Formula	Space group	Case	Functional	Remark	Defect formation energy [eV]
ScSbSeTe2	P1	neutral Te-on-Sb antisite (site 2 of 3), 30-atom cell, from the pure elements	rVV10	-	0.97
Al₆As₅Sb	Pmm2, No. 25	neutral point defect V_Al (site 2 of 4), 48-atom cell, from the pure elements	N12	doubtful: it includes the strain energy of another functional's geometry	3.73
CaLa₂Se₄	P2/m, No. 10	neutral point defect Ca_La (site 1 of 2), 28-atom cell, from the pure elements	MACE-MPA-0+D3(BJ) (machine-learned potential)	-	0.95
UCu2As2	P-3m1	neutral As-on-Cu antisite, 30-atom cell, from the pure elements	DFT (r2SCAN)	doubtful: it includes the strain energy of another functional's geometry	2.23
BaRhIrSn₂	P4/nmm, No. 129	neutral point defect Sn_Rh, 30-atom cell, from the pure elements	rVV10	doubtful: it includes the strain energy of another functional's geometry	1.45
BaMgIn₃	I4mm, No. 107	neutral point defect Cᵢ, 25-atom cell, from the pure elements	DFT (r2SCAN)	-	2.76
TiNbAl₂	P4/mmm, No. 123	neutral point defect V_Al, 32-atom cell, from the pure elements	DFT (r2SCAN)	-	2.97
Rh₂NiGa₃	P4/mmm, No. 123	neutral point defect V_Rh, 24-atom cell, from the pure elements	DFT (PBEsol)	-	1.34
Pd₅SnSe	P4/mmm, No. 123	neutral point defect Se_Pd (12-fold site), 28-atom cell, from the pure elements	hybrid DFT (HSE06)	doubtful: it includes the strain energy of another functional's geometry	1.68
GaB₂NAs₂	P3m1, No. 156	neutral point defect B_Ga, 54-atom cell, from the pure elements	DFT (r2SCAN)	-	1.99
Ti3InN	Cmmm	neutral N vacancy, 30-atom cell, from the pure elements	BEEF-vdW	doubtful: it includes the strain energy of another functional's geometry	4.31
Ta₃GeN	Cmcm, No. 63	neutral point defect Ge_N, 30-atom cell, from the pure elements	hybrid DFT (HSE06)	doubtful: it includes the strain energy of another functional's geometry	5.35
Cu₃Zn	C2/m, No. 12	neutral point defect V_Cu (site 3 of 3), 32-atom cell, Zn-rich	hybrid DFT (HSE06)	doubtful: it includes the strain energy of another functional's geometry	0.75
In3Ga4As7	R3	neutral As vacancy (site 1 of 3), 28-atom cell, from the pure elements	DFT (PBEsol)	-	2.60
Pd₅BiAs	P4/mmm, No. 123	neutral point defect Bi_Pd (11-fold site), 28-atom cell, from the pure elements	DFT (r2SCAN)	-	2.16
Pt₇PdGe₂Si₆	Pm, No. 6	neutral point defect Ptᵢ, 32-atom cell, from the pure elements	PET-OMAD-S (machine-learned potential)	-	1.38